Simulation summary

Crystal, Case, Theory, Remark, Result
Ru(0001) clean surface, "reaction NMe2* → NMe* + CH3* (ligand's decomposition on a metal; following HNMe2 → NMe2* + H), 1.01 nm² slab cell", RPBE//r²SCAN+rVV10, a lower path may exist, activation energy 1.43 eV; energy barrier of the reverse step 2.22 eV
a-SiO₂ with F at an areal density of 4.1 × 10¹⁴ cm⁻², "etch step (*O)SiF3 + HF(g) + NH3(g) → *OH + NH3(g) + SiF4(g) (HF breaking the last Si-O back bond, with NH3 as the proton's relay; once the site has reacted with 1 HF), reaction site: Si, initial bonds to F: 1.56, 1.57 and 1.57 Å, to O: 1.61 Å, bond broken: 1.61 Å, cell area: 1.45 nm²", RPBE//r²SCAN+rVV10, "r2SCAN+rVV10 missed its lab check on barriers; a barrierless path may exist; a higher saddle may lie on the way; a lower adsorbed state, with the proton already passed, may exist; one patch of a glass that a learned potential made; one site of one small amorphous model; the saddle covers only a later part of the step; the surface is metastable, as it has a lower form", "barrier height ΔE‡ above the adsorbed pre-reaction complex -0.05 eV; ΔE_overall (maximum of later-state minus earlier-state energy, incl. desorption) 0.24 eV"
Si(111) with one H on each top Si atom, "etch step (*Si)SiBr3 + HF(g) + H2O(g) → *SiH + H2O(g) + SiBr3F(g) (HF breaking the last Si-Si back bond, with H2O as the proton's relay), lateral cell area of 1.15 nm²", rev-vdW-DF2//r²SCAN+rVV10, r2SCAN+rVV10 missed its lab check on barriers; a higher saddle may lie on the way; the saddle covers only a later part of the step, barrier height measured from the adsorbed state 1.88 eV; apparent activation barrier relative to the separated reactants 1.17 eV
amorphous Al₂O₃ film surface with an areal OH density of 7.2/nm², "reaction O-H* + Mo(PhEt)2 → O-Mo(PhEt)(PhEt·H)* (Mo(PhEt)2 = bis(ethylbenzene)molybdenum) at a full inhibitor layer of acetylacetone (enol) (bound by Hacac + OH* → C5H7O2* + H2O; 3.6 per nm²), lateral cell area: 1.11 nm²", r²SCAN+rVV10, not checked against measurements; a higher saddle may lie on the way; crowded by its periodic images; one patch of a glass that a learned potential made; the slab has a lower form, barrier height measured from the adsorbed state 4.71 eV
clean Si(001)-2×1, "reaction Si2H6(g) → Si2H5* + H* (dissociative adsorption) at the two atoms of one dimer (bare Ge and bare Ge), 2.36 nm² cell", HSE06-D3(BJ)//r²SCAN+rVV10, r2SCAN+rVV10 missed its lab check on barriers, "ΔE‡ (from the adsorbed state) 0.62 eV; relative energy of the transition state (zero = separated reactants) -0.19 eV; energy barrier of the reverse step 1.89 eV; energetic span δE, max(Ej − Ei) with state j after state i 0.62 eV"
otherwise H-terminated Ge(110), "reaction SiH3* + H* → SiH2* + H2(g) (elimination from an adsorbed fragment; the group's H leaves with the other site's H) at two bonded surface atoms (Ge-SiH3 and Ge-H), 1.36 nm² slab cell", r²SCAN+rVV10, not checked against measurements, activation energy 2.21 eV
clean Cu(111) surface, "reaction MeSO3H → CH3O3S* + H* (by C-H scission; MeSO3H = methanesulfonic acid), lateral cell area: 0.88 nm²", r²SCAN+rVV10, this method missed its lab check on barriers, barrier height measured from the adsorbed state 1.42 eV; ΔETS (vs. separated reactants) 0.71 eV
"amorphous TiO₂ with 4.1 OH per nm², carrying the product of O-H* + MoO₂Cl₂ → O-MoO₂Cl* + HCl", "reaction MoO2Cl* + H2 → MoHO2* + HCl, lateral cell area: 1.46 nm²", optB88-vdW//r²SCAN+rVV10, not checked against measurements; one patch of a glass that a learned potential made; the precursor's own reaction is doubtful, "barrier height measured from the adsorbed state 1.29 eV; ΔETS (vs. separated reactants) 1.23 eV; reaction energy before product desorption, relative to the separated reactants 0.73 eV; overall reaction energy, separated reactants to separated products 1.19 eV; product desorption energy 0.46 eV"
a-HfO₂, "reaction Hf-O + H2 → Hf-H + H-O of one molecule with one Hf-O bond, reaction at the bond whose TS lies lowest of those examined", r²SCAN on r²SCAN+rVV10 geometries, "barely checked against measurements; a learned potential made the glass; probably about 0.2 eV too low, to judge by coupled cluster on molecules; the search is unsure in glasses with a metal; the attacked bond doesn't fully break; a higher saddle may lie on the way", barrier to reaction from the molecule's energetically most favourable state beside the bond 0.65 eV
"strained Si₀.₇₅Ge₀.₂₅(001)-(2×1):H, lattice-matched in plane to Si (strain −1.0%)", "reaction H* + H* → H2(g) (recombinative desorption) at the two atoms of one dimer (Ge-H and Ge-H), 2.36 nm² slab cell", r²SCAN+rVV10, this method missed its lab check on barriers; one random arrangement of the alloy, activation energy 2.27 eV; barrier for the back reaction of the adsorbed products 0.83 eV
"Mo(110)-(2×1)-O (0.5 ML, threefold hollow sites)", "reaction BuSH → SBu* + H* (by S-H scission, with the H going to the surface's O; BuSH = butanethiol), lateral cell area: 1.12 nm²", r²SCAN+rVV10, this method missed its lab check on barriers, barrier height measured from the adsorbed state 0.29 eV; ΔETS (vs. separated reactants) -1.15 eV
amorphous Si₃N₄ with 4.3×10¹⁴ cm⁻² NH₂ and 4.3×10¹⁴ cm⁻² NH, "reaction [C2H3O2]* + Mo(NtBu)2(NMe2)2 → NMe2* + [C2H3O2]Mo(NtBu)2(NMe2) (Mo(NtBu)2(NMe2)2 = bis(tert-butylimido)bis(dimethylamido)molybdenum) at a full inhibitor layer of acetic acid (bound by AcOH + NH2* → C2H3O2* + NH3; 4.3 per nm²), lateral cell area: 1.16 nm²", HSE06-D3(BJ)//r²SCAN+rVV10, not checked against measurements; an unconfirmed saddle; crowded by its periodic images; its edge-sharing tetrahedra may be unusually reactive; one patch of a glass that a learned potential made; other bonds change too; the slab has a lower form, barrier height measured from the adsorbed state 2.57 eV
adsorbate-free As-terminated Si(001) surface with 2×1 periodicity, "reaction Bi (adatom) + As (top layer) → Bi (top layer) + As (adatom) (an adatom's exchange into the top layer), 2.36 nm² slab cell", RPBE//r²SCAN+rVV10, not checked against measurements, activation energy 1.60 eV; energy barrier of the reverse step 0.77 eV
bare TiN(100), "reaction toluidine → C7H8N* + H* (by N-H scission, with the H going to the surface's N; toluidine = p-toluidine), 1.16 nm² cell", optB88-vdW//r²SCAN+rVV10, r2SCAN+rVV10 missed its lab check on barriers, barrier height measured from the adsorbed state 0.97 eV; ΔETS (vs. separated reactants) -0.51 eV
clean InP (111)A substrate with the (2×2) surface structure, "reaction Zn(C2H5)2(g) → ZnC2H5* + C2H5* (dissociative adsorption; ZnC2H5 goes to the P atom and C2H5 to the In atom) at two bonded surface atoms (bare In and bare P), 1.80 nm² slab cell", ωB97M-V//r²SCAN+rVV10, r2SCAN+rVV10 missed its lab check on barriers, "ΔE‡ (from the adsorbed state) 0.17 eV; relative energy of the transition state (zero = separated reactants) -0.60 eV; energy barrier of the reverse step 1.44 eV; energetic span δE, max(Ej − Ei) with state j after state i 0.17 eV"
GaP(001) 2×2 surface under H coverage, "reaction AsH3(g) + H* → AsH2* + H2(g) (exchange with a surface group; the molecule's H atom bonds to the surface group's H atom, and the rest of the molecule stays on the surface) at a surface P atom, one hydrogen atom per dimer, 1.18 nm² surface cell", RPBE//r²SCAN+rVV10, not checked against measurements, "ΔE‡ (from the adsorbed state) 1.35 eV; relative energy of the transition state (zero = separated reactants) 1.52 eV; barrier for the back reaction of the adsorbed products 0.91 eV; ΔE‡_overall, largest rise from any state to a subsequent one, desorption step included 1.52 eV"
amorphous Ta2O5 with 4.7 OH per nm², "reaction O-H* + Mo(C6H6)2 → O-Mo(C6H6)(C6H6·H)*, 1.27 nm² cell", r²SCAN+rVV10, this method missed its lab check on barriers; a lower path may exist; one patch of a glass that a learned potential made; the slab has a lower form, barrier height measured from the adsorbed state 1.13 eV
hydroxylated monoclinic ZrO₂ (1̄11) surface with a bridging OH density of 4.5 nm⁻², "reaction O-H* + Hf(MeCp)2Me(OMe) → O-Hf(MeCp)2(OMe)* + CH4 (Hf(MeCp)2Me(OMe) = methoxo(methyl)bis(methylcyclopentadienyl)hafnium), lateral cell area: 1.33 nm²", HSE06-D3(BJ)//r²SCAN+rVV10, r2SCAN+rVV10 missed its lab check on barriers; includes a rearrangement of the surface; other bonds change too, barrier height measured from the adsorbed state 0.69 eV
otherwise bare GaN(101̄0) surface under +3.0% biaxial strain, "reaction NH3(g) + CH3* → NH2* + CH4(g) (exchange with a surface group; the molecule's H atom bonds to the surface group's C atom, and the rest of the molecule stays on the surface) at a surface Ga atom, neighbouring N atom carrying H, lateral cell area 1.40 nm²", ωB97M-V//r²SCAN+rVV10, not checked against measurements, "ΔE‡ (from the adsorbed state) 1.77 eV; relative energy of the transition state (zero = separated reactants) 0.20 eV; barrier for the back reaction of the adsorbed products 0.43 eV; ΔE‡_overall, largest rise from any state to a subsequent one, desorption step included 1.77 eV"
"hydroxylated wurtzite ZnO(0001), OH_br density = 5.6 nm⁻² (br = bridging)", "reaction O-H* + Sn(tBu)(NMe2)3 → O-Sn(tBu)(NMe2)2* + HNMe2 (first ligand exchange), 1.08 nm² slab cell", r²SCAN+rVV10, this method missed its lab check on barriers; the polar slab has an unscreened field, "ΔE‡ (from the adsorbed state) 0.20 eV; relative energy of the transition state (zero = separated reactants) -1.83 eV; barrier for the back reaction of the adsorbed products 0.62 eV; ΔE‡_overall, largest rise from any state to a subsequent one, desorption step included 0.40 eV"
clean Co(0001) surface, "etch step NF3(g) → 2 F (each on 3 Co) + NF (on 3 Co) (NF3 breaking its N-F bond), lateral cell area of 0.84 nm²", rev-vdW-DF2//r²SCAN+rVV10, not checked against measurements, "barrier height measured from the adsorbed state -0.04 eV; apparent activation barrier relative to the separated reactants -0.32 eV; Eb,rev 5.31 eV; highest overall barrier between any state and a later state on the energy profile 0.00 eV"
"hydroxylated hexagonal La2O3(0001), with 10.0 OH per nm²", "reaction HfCl4 → HfCl3* + Cl*, 1.20 nm² cell", optB88-vdW//r²SCAN+rVV10, "r2SCAN+rVV10 missed its lab check on barriers; includes a rearrangement of the surface; other bonds change too; the slab has a lower form; the surface has many forms, and lower ones may exist", barrier height measured from the adsorbed state 0.73 eV
Rh(111) with 1.0×10¹⁴ Cl/cm² on its terrace, "etch step *RhCl2 + *Cl → RhCl3(g) (the Rh is an adatom, and takes Cl from the terrace), lateral cell area of 0.99 nm²", rev-vdW-DF2//r²SCAN+rVV10, not checked against measurements; a higher saddle may lie on the way; its electronic state is in doubt; r2SCAN+rVV10's magnetism here may be an artefact, activation energy 0.37 eV; ETS − E_products(ads) 0.06 eV
2×1 reconstruction of the clean Ge(001) surface, "reaction BH3(g) → BH2* + H* (dissociative adsorption; BH2 goes to the B atom and H to the Ge atom) at the two atoms of one dimer (bare Ge and bare B), 2.56 nm² slab cell", RPBE//r²SCAN+rVV10, r2SCAN+rVV10 missed its lab check on barriers; a higher saddle may lie on the way; a lower path may exist; the saddle covers only a later part of the step, ΔE‡ (from the adsorbed state) 0.65 eV; relative energy of the transition state (zero = separated reactants) -0.93 eV; energy barrier of the reverse step 0.14 eV
"hydroxylated bixbyite In2O3(111), with 3.4 bridging OH per nm²", "reaction O-H* + O-ZnEt* → (O)2Zn* + C2H6 (later ligand exchange; following O-H* + ZnEt2 → O-ZnEt* + C2H6; the grafted Zn is bonded to one O and one OH of the surface), 1.78 nm² cell", ωB97M-V//r²SCAN+rVV10, r2SCAN+rVV10 missed its lab check on barriers; may be largely strain; the saddle covers only part of the step, activation energy 1.76 eV; barrier for the back reaction of the adsorbed products 0.65 eV
"W(110), with half a layer of O in threefold hollows (2×1)", "etch step *W + *OH + HCl(g) → *W-Cl + H2O(g) (HCl turning OH into H2O; once the site has reacted with 1 HCl), lateral cell area of 1.13 nm²", r²SCAN+rVV10, not checked against measurements; a lower path may exist, barrier height measured from the adsorbed state 0.35 eV; apparent activation barrier relative to the separated reactants -0.14 eV; ETS − E_products(ads) 0.72 eV
clean AlN (101̄0) facet, "reaction In (adatom) + Al (top layer) → In (top layer) + Al (adatom) (an adatom's exchange into the top layer), 1.23 nm² slab cell", ωB97M-V//r²SCAN+rVV10, not checked against measurements, activation energy 3.11 eV; energy barrier of the reverse step 0.88 eV